First-principles data

When TiCu4Te2S2 in Fmm2, No. 42 is calculated with HISS, the bulk modulus is 51 GPa.
When Al3PSb2 in P3m1, No. 156 is calculated with r2SCAN, the volume is 26.3 Å³ per atom.
When AuRhRu2Ba2B4 in C222, No. 21 is calculated with r2SCAN, the density of states within about 0.2 eV of the Fermi level is 0.187 states/eV per atom.
We ran MS-B86bl on discandium carbide in Pnnm, No. 58 and found that its density of states within about 0.2 eV of the Fermi level is 0.827 states/eV per atom.
We ran MACE-MPA-0 (machine-learned potential) on Pd10ZnHg in C2/m and found that its volume is 15.8 Å³ per atom.
We ran r2SCAN+D3(BJ)-ATM on ZnHOF in R3m, No. 160 (space group Cm before optimization) (remark: without LO-TO splitting) and found that its highest zone-center phonon is 3455 cm⁻¹.
When SnSi3CGe3 in Pmm2 is calculated with GFN1-xTB (tight binding), the volume is 20.5 Å³ per atom.
When Nb3Ta2Ti in P4/mmm, No. 123 (uniaxial strain ∥ [110]: -3%) is calculated with r2SCAN, the density of states within about 0.2 eV of the Fermi level is 1.602 states/eV per atom, the energy relative to the unstrained cell is 4.411 meV/atom and the uniaxial stress, positive in tension is -2.624 GPa.
We ran WC on Mo3Nb5 in P4/mmm, No. 123 (-1% equibiaxial strain in (100)) and found that its calculated band gap is 0.00 eV.
We ran r2SCAN on magnesium phosphide in P-3m1, No. 164 and found that its elastic Debye temperature is 449.3 K.
We ran HSE06 on ZnPtSr in P-6m2, No. 187 (remark: doubtful) and found that its mean Fermi velocity is 6.966 10⁵ m/s.
When yttrium scandate in R32, No. 155 is calculated with HSE06, the calculated band gap is 6.20 eV. Measurements on YScO3 (amorphous) find a band gap of 6.0 eV (film).
When NbVO5 in Ama2 (+3.6% biaxial strain in the (001) plane, other dimensions held) is calculated with r2SCAN, the lowest optical phonon at the zone centre (negative if imaginary) is 93.11 cm⁻¹, the mean electronic relative permittivity is 3.356 and the long-wavelength refractive index (mean over directions) is 1.832.
When Na3IF2 in P-3m1 is calculated with PET-MAD-S 1.6 (machine-learned potential), the bulk modulus is 31 GPa.
When VTaC2 in Pmmn, No. 59 is calculated with r2SCAN, the density is 10.49 g/cm³, the mean distance to the nearest neighbour is 2.121 Å, the lattice constant a is 3.065 Å, the lattice constant b is 4.332 Å, the lattice constant c is 6.101 Å and the mean distance from the V site to its 6 nearest neighbours is 2.141 Å.
We ran rVV10 on hafnium trisulfide in P21/m, No. 11 (+5.4% [100]/[010] shear strain) and found that its lowest optical phonon at the zone centre (negative if imaginary) is 66.83 cm⁻¹.